Calculations on Ca2NCl (space group #166) (+4.5% shear strain between [1-100] and [11-20]) with GGA-PBEsol (remark: doubtful) yield a harmonic average of the effective mass of holes over crystal directions of 2.110 m_e.

With PBEsol+SOC, we obtain for RbLiCoSe2 (space group I-4m2) (remark: not the ground state) a net spin moment of 0.54 μB per atom.

Calculations on Sr3AsClBr2 (space group #123) (+0.5% biaxial strain in the (001) plane) with r2SCAN meta-GGA yield a conduction-band effective mass of 0.41 m_e.

With HSE06 hybrid DFT, we obtain for AgRu (space group #166) an electronic density of states near the Fermi level (within about 0.2 eV) of 0.894 states/eV per atom and an average electron speed at the Fermi level of 6.046 10⁵ m/s.